DFT results

Task: estimate the r²SCAN result for Mg6Cd4Ti8O9 (space group P-3m1).
Answer: net magnetic moment 0.0 μB/atom

Q: What does r²SCAN give for Cs11NaMg2Ge16 (space group P2_1)?
A: The net magnetic moment is 0.0 μB/atom.

Q: What does r²SCAN give for B6N5 (space group C2/m)?
A: The net magnetic moment is 0.0 μB/atom.

Q: What does r²SCAN give for Sr3Ce4O9 (space group C2/m) (remark: the magnetic order is undecided)?
A: The net magnetic moment is 0.1 μB/atom.

Q: What does r2SCAN+U+rVV10 give for HfV2O6 (space group C2/m)?
A: The net magnetic moment is 0.0 μB/atom.

Q: What does r²SCAN give for Sc2ZrSiO4(AsO4)2 (space group Imma)?
A: The net magnetic moment is 0.0 μB/atom.

Task: estimate the r²SCAN result for GaTiF7 (space group P3_121).
Answer: net magnetic moment 0.0 μB/atom

Q: What does r²SCAN give for Cr2Si (space group I4/mcm)?
A: The net magnetic moment is 0.0 μB/atom.

Task: estimate the r2SCAN+rVV10 result for TiZnAl5As7 (space group P1).
Answer: net magnetic moment 0.0 μB/atom

Q: What does r²SCAN give for RhCu7Al6 (space group P3m1)?
A: The net magnetic moment is 0.0 μB/atom.

Task: estimate the r²SCAN result for BaNb8O14 (space group P-3m1) (remark: the magnetic order is undecided).
Answer: net magnetic moment 0.0 μB/atom

Task: estimate the B3LYP result for KTbS2 (space group R-3m) (remark: 4f moments left out).
Answer: net magnetic moment 0.0 μB/atom